Within transition-state theory on HSE06-D3(BJ)//r²SCAN+rVV10, the reaction Hf(NO3)4 → Hf(NO3)3* + NO3* at a full inhibitor layer of aniline (bound by aniline + OH* → C6H6N* + H2O; 4.2 per nm²), less one molecule per cell, on a-HfO2 with an OH site density of 6.7 sites/nm² (supercell area 1.19 nm², p_gas = 10 Pa) (remark: not checked against measurements; from a constrained structure, not a true saddle; one patch of a glass that a learned potential made; the product can fall back, so it assumes a further step that takes 1 s; with estimated vibrations) is found to have a log10 of the net turnover frequency in s⁻¹ at 150 °C, neglecting competing reactions of -12.7, a log10 of the net turnover frequency in s⁻¹ at 250 °C, neglecting competing reactions of -13.3 and a log10 of the net turnover frequency in s⁻¹ at 350 °C, neglecting competing reactions of -13.7.